{"compound": "amorphous InGaZnO4 of low density (5.53 g/cm³)", "system": "O atom (bonded to 1 In, 1 Ga and 1 Zn; 3.46 Å from the defect) at an O vacancy (charge +2; the missing O was bonded to 1 In, 2 Ga and 1 Zn; nearest metals Ga at 2.1 Å, Ga at 2.2 Å, In at 2.5 Å, Zn at 2.8 Å and Ga at 3.7 Å)", "method": "LAK on r²SCAN geometries", "remark": "such values missed their lab check; a learned potential made the glass", "nuclear quadrupole coupling constant C_Q of ¹⁷O [MHz]": 4.47}